DFT results

- [1-100] symmetric tilt grain boundary with boundary plane (11-28) in hcp Zr: r2SCAN + Landauer transport (remark: this method missed its lab check; may include another fault beside the boundary; may depend on the cell's size) specific resistance 3.01 fΩ m², 1 − T̄ (T̄ = mean electron transmission probability) 63.9 %, G/A (Landauer) 0.2121 ×10¹⁵ S/m²
- bimolecular gas-phase exchange WO2Cl2 + AlH(CH3)2 → WH(O)2Cl + Al(CH3)2Cl: transition-state theory with Eckart tunneling on r2SCAN-D4//ωB97X-D3(BJ) (remark: not checked against measurements; in ωB97M-V at 300 °C it's limited by collisions, so only an upper bound; overstated, as the saddle lies below the reactants) log10 rate constant (cm3 molecule-1 s-1, 100 °C, high-P limit) -9.5, log10 rate constant (cm3 molecule-1 s-1, 200 °C, high-P limit) -9.5, log10 rate constant (cm3 molecule-1 s-1, 300 °C, high-P limit) -9.6, log10 rate constant (cm3 molecule-1 s-1, 400 °C, high-P limit) -10.1
- InGaZnO4 (P2/m), Li on Zn's site next to Li on Zn's site, with its cations ordered, net spin 0 μB at charge 0 and 1 μB at charge -1, in a metastable form at charge -1: DD-r2SCAN (remark: one vibration describes it poorly; such values missed their lab check) effective phonon energy at charge 0, 0/-1 configuration coordinate 76 meV, effective phonon energy at charge -1, 0/-1 configuration coordinate 44 meV
- substitutionally Nb-doped MgZnO2 (Pmc21), Nb_Mg on 3.12% of the Mg sites, 6.6×10²⁰ cm⁻³, ordered alloy, neutral dopants in a periodic supercell, undoped r2SCAN lattice parameters, without SOC: LAK on r2SCAN geometries (remark: not checked against measurements) EF − EC 0.732 eV
- zinc-blende InP (F-43m), Pt on In's site, in its lowest form at each charge: r²SCAN (remark: the spin is unsure) lowest principal value of the defect elastic dipole, q = +1, Fermi energy at the valence-band maximum (expansion positive) -8.5 eV, elastic dipole tensor, middle principal component, q = +1, EF at VBM, positive if the defect expands the lattice -4.1 eV, largest principal elastic dipole component, q = +1, Fermi level referenced to and set at the VBM (positive sign for lattice dilation) -4.1 eV
- HfZrO4 (HZO) (Pc, #7), vacancy on the O sublattice adjacent to a Sc dopant on a Hf site (VO–ScHf), O site, 2 Hf + 2 Zr neighbours at a mean 2.19 Å, net moment 1 μB at charge -2 and 0 μB at charge -3, metastable form at charge -3: HISS (remark: the pair isn't bound at some charges; such values missed their lab check) E(q = -2, Req of q = -3) − E(q = -2, Req of q = -2) 0.80 eV, SHR in charge state -2, from the geometry of charge state -3 18, effective phonon energy at charge -2, -2/-3 configuration coordinate 35 meV, E(q = -3, Req of q = -2) − E(q = -3, Req of q = -3) 0.71 eV, SHR in charge state -3, from the geometry of charge state -2 16, effective phonon energy at charge -3, -2/-3 configuration coordinate 34 meV
- the reaction Al(CH3CH(CH2)CH3)3* → Al(CH3CH(CH2)CH3)2* + CH3CH(CH2)CH3* on Al-terminated RuAl(100) precovered with 1.2 dmbd per nm², 1.61 nm² cell, dmbd: 2,3-dimethylbutadiene: harmonic transition-state theory on r2SCAN+rVV10//rev-vdW-DF2 (remark: the same calculation in rev-vdW-DF2 missed its lab check on clean surfaces' barriers; may be too fast, as any rise to the separated fragments isn't counted) lg(k_fwd/s⁻¹) at 200 °C -1.4, lg(k_fwd/s⁻¹) at 300 °C 0.8, lg(k_fwd/s⁻¹) at 400 °C 2.3
- ferroelectric orthorhombic hafnium oxide, Si dopant on a Hf site adjacent to a C dopant on an O site (SiHf–CO), charge -2, at a 4-fold site of O, C1 symmetry, local vibrational mode: the 2nd highest of 2: r²SCAN (remark: its lab check passed, but had no case like this; may lie within the host's longitudinal optical band) harmonic vibrational wavenumber 810 cm⁻¹, harmonic vibrational frequency with silicon-30 substituted for the defect's silicon-28 atom 806 cm⁻¹, harmonic vibrational wavenumber after ¹²C → ¹³C isotopic substitution of the defect's C 807 cm⁻¹
- a shorted capacitor of tetragonal (P42/nmc) Hf0.5Zr0.5O2 (100) between Ni(001) electrodes, 8 cation planes thick, ordered alloy, clamped to the polar phase's lattice, pseudocubic indices, fourfold axis in the plane along the polar phase's long axis, fcc Ni strained to fit the film, abrupt single-domain model: LDA on r2SCAN+rVV10 geometries (remark: the same calculation in HSE06 missed its lab check) mean electron SBH of the two contacts 1.02 eV, (Φp,top + Φp,bottom)/2 3.19 eV
- HCOOH on (211)-oriented rhodium with a preadsorbed MeCp density of 1.7 × 10¹⁴ cm⁻², supercell area of 1.78 nm²: r2SCAN+rVV10//rev-vdW-DF2 (remark: the same calculation in rev-vdW-DF2 missed its lab check on clean surfaces; the layer has a lower arrangement that the search missed; the slab's lower magnetic state isn't used) adsorption energy (negative values indicate binding) -1.20 eV
- rutile MgF2 (P42/mnm), Er on Mg's site: HSE06 (remark: a lower state may be missing; this method missed its lab check on levels) emission bandwidth at 300 K for hole capture by a center of charge 0 0.75 eV
- amorphous ZrO2 with one added Ge atom, defect charge +4, EF at mid-gap, mean over cells (lowest-energy site in each): DD-PBE0 on r2SCAN geometries (remark: not checked against measurements; a learned potential made the glass) incorporation energy relative to an isolated Ge atom -4.72 eV
- 4H-silicon carbide, Se dopant on a C site (SeC), 4H polytype, charge +2, on the C site with 4 Si at 1.89 Å, atom: C with 4 Si at 1.84 to 1.90 Å, 3.2 Å from the defect: r2SCAN ΔSCF (remark: such values missed their lab check) C 1s BE shift referenced to the same crystallographic site in the pristine host 0.91 eV, C 1s core-level shift with respect to the site-averaged pristine bulk value 0.89 eV, C 1s initial-state CLS vs. the equivalent site in defect-free bulk 0.94 eV, final-state contribution to the C 1s core-level shift relative to the same site in the perfect crystal -0.03 eV
- Cu substituting for Si at the (211) twin boundary in C11b WSi2, substituting for Si 3.4 Å from the boundary plane, one solute atom per 0.85 nm²: r²SCAN (remark: not checked against measurements) segregation energy relative to a substitutional site in bulk WSi2 (negative = favorable segregation) 0.30 eV
- an O vacancy in amorphous In-Zn oxide (In:Zn = 1:2): HSE06 + transition-state theory with r2SCAN prefactors (remark: a learned potential made the glass; not checked against measurements) SD over samples of the activation energy for defect diffusion (charge +2, 100–400 °C) 0.15 eV
- amorphous In-Zn mixed oxide with a molar In-to-Zn ratio of 5:1, O atom (bonded to 3 In and 1 Zn; 2.65 Å from the defect) at an O vacancy with one H 2.8 Å away (charge -1; as H on metal; the missing O was bonded to 2 In and 1 Zn; the metals nearest to the vacant site are In at 1.8 Å, Zn at 1.9 Å, In at 2.5 Å, Zn at 2.7 Å and In at 3.6 Å): LAK on r2SCAN geometries (remark: such values missed their lab check; a learned potential made the glass; it may ionize in a larger cell; metals trap two of the electrons, and in HSE06 such forms are almost never as stable as charge +1) C_Q (e²qQ/h) of ¹⁷O 1.33 MHz